With non-SCC DFTB (tight binding), we obtain for monoclinic SiO$_{2}$ in #9 ((001)-plane biaxial strain: +0.75%) an elastic strain energy of 0.338 meV per atom and a half-trace of the in-plane stress tensor (compression negative) of 0.502 GPa.

With SevenNet-l3i5 (machine-learned potential), we obtain for tetragonal Ag$_{2}$CuTiSe$_{4}$ in #82 a bulk modulus B of 52 GPa.

With r2SCAN+D3(BJ), we obtain for monoclinic NbSn$_{2}$Se$_{2}$S$_{4}$ in #12 ((001)-plane biaxial strain: -0.75%) an a of 13.51 Å, a cell length b of 3.570 Å, a c-axis length of 8.876 Å, a crystal density of 4.913 g/cc, a mean distance to the closest neighbouring atom of 2.537 Å and a shortest S–neighbor distance in the first coordination shell of 2.502 Å.

With DFT-PBEsol, we obtain for Co2Ni2CuRu2 in Pm a magnetic moment per atom of 0.31 μ_B/atom.

With DFT (r2SCAN), we obtain for cubic Mn$_{3}$Si in #223 (at a pressure of 4 GPa) a density of electronic states g(E) within roughly 0.2 eV on either side of the Fermi level of 0.947 states/eV per atom, a spin polarization near the Fermi level of 63.30 % and a maximum spin magnetic moment on a single atom of 1.718 Bohr magnetons. Experimentally, Mn3Si (Heusler type, Fm-3m) at ambient pressure has an ordered moment of 2 μB (for Mn, Mn I site, approximate).

With vdW-DF2, we obtain for W2MoAl7Co in Cm a density of electronic states g(E) within roughly 0.4 eV on either side of the Fermi level of 0.601 states/eV per atom.

With B1WC, we obtain for tetragonal YOBr in #129 (in the unit cell of SbOBr) a calculated minimum vertical band gap of 5.787 eV.

Calculations on triclinic CoMn$_{2}$NbO$_{6}$ in #1 with hybrid DFT (HSE06) yield a VRH shear modulus G of 54.51 GPa, a modulus of elasticity (Hill average) of 146.3 GPa, a maximum spin magnetic moment on a single atom of 4.349 Bohr magnetons, a Voigt-Reuss-Hill Poisson ratio ν$_{VRH}$ of 0.342, a longitudinal acoustic velocity (polycrystalline average) of 6.492 km/s and a S-wave velocity of the polycrystalline material of 3.184 km/s.

With WC, we obtain for cubic SrPtPb in #198 (remark: doubtful: it includes the strain energy of another functional's geometry) a ΔE$_{f}$ of -0.55 eV/atom.

Calculations on hexagonal LaNiBi in #194 with PET-OMat-S (machine-learned potential) (remark: without LO-TO splitting) yield a highest Γ-point phonon frequency of 180 cm-1.

Calculations on orthorhombic LaMoN$_{3}$ in #40 with evGW0@r2SCAN yield a calculated energy gap of 1.89 eV.

With hybrid DFT (HSE06), we obtain for hexagonal PtGe in #194 a calculated energy gap of 0.00 eV. Measurements on PtGe (phase not stated) find a band gap of 0 eV (a metal, no gap).

Calculations on cubic K$_{2}$AgLaCl$_{6}$ in #225 with DFT-PBEsol yield a crystal density of 2.881 g/cc, a mean distance to the closest neighbouring atom of 2.884 Å, an a of 10.74 Å and a mean bond length between the K site and its 12 nearest neighbours of 3.798 Å.

With hybrid DFT (HSE06), we obtain for Ti5C2N3 in Immm a calculated energy gap of 0.00 eV.

Calculations on rhombohedral ScIn$_{2}$Al$_{2}$N$_{5}$ in #160 with DFT (r2SCAN) yield a volume of 13.3 Å³/atom.

With SevenNet-0 (machine-learned potential), we obtain for monoclinic Cu$_{2}$HgSiSTe$_{3}$ in #8 a VRH shear modulus G of 12.05 GPa, a modulus of elasticity (Hill average) of 32.93 GPa, a Voigt-Reuss-Hill Poisson ratio ν$_{VRH}$ of 0.366, a longitudinal acoustic velocity (polycrystalline average) of 3.071 km/s, a S-wave velocity of the polycrystalline material of 1.412 km/s and an elastic Debye temperature θ$_{D}$ of 159.0 K.